Calculated properties

With DFT (PBEsol), we obtain for KTlTeSe4 (Cm, No. 8) a B0 of 25 GPa.